First-principles data

## Ti2Si2MoC5 (R3m, #160), -0.5% biaxial strain parallel to (10-10)
PET-MAD-S 1.6 (machine-learned potential) results
mean atomic volume: 11.9 Å^3/atom

## WMo3Se8 (P-6m2)
rVV10 results
mean atomic volume: 21.3 Å^3/atom

## Ti2BiLiO6 (R3, #146), +2% biaxial strain parallel to (0001)
r²SCAN+SOC results
mean atomic volume: 11.9 Å^3/atom

## ordered Ca0.5Sr0.5O2 (I422, #97)
vdW-DF2 results
mean atomic volume: 13.6 Å^3/atom

## Ti2ZrHfO8 (Pm, #6), +2% [001] uniaxial strain
PET-OMAD-S (machine-learned potential) results
mean atomic volume: 18.4 Å^3/atom

## AlPtMo6 (Pm-3, #200)
MACE-MPA-0 (machine-learned potential) results
mean atomic volume: 15.7 Å^3/atom

## HgPbSSe (P3m1, #156)
DFT-PBE results
mean atomic volume: 33.5 Å^3/atom

## ordered Hf0.5Zr0.5 (P-6m2, #187), -1% biaxial strain parallel to (0001)
DFT-PBEsol results
mean atomic volume: 21.7 Å^3/atom